Computed values

Task: estimate the transition-state theory on r²SCAN+rVV10 (no better than guessing on published processes) result for the initial uptake of tetrakis(dimethylamido)hafnium after the inhibitor 3-hexyne (100 Pa; a full layer wherever it stays) on TiSi$_{2}$(001) (C54, bare) vs. HfO$_{2}$ (amorphous, 6.7 OH/nm²) (precursor at 10 Pa) (remark: this method missed its lab check on sticking probabilities; first steps on ideal surfaces, not a film's selectivity; one patch of a glass that a learned potential made; the slab has a lower form; this approach missed its lab check on selectivity; uptake on TiSi2(001) is rough).
Answer: decimal log of the ratio of uptake rates on TiSi$_{2}$(001) and on HfO$_{2}$ at 150 °C -24.9, decimal log of the ratio of uptake rates on TiSi$_{2}$(001) and on HfO$_{2}$ at 250 °C -22.2 and decimal log of the ratio of uptake rates on TiSi$_{2}$(001) and on HfO$_{2}$ at 350 °C -20.4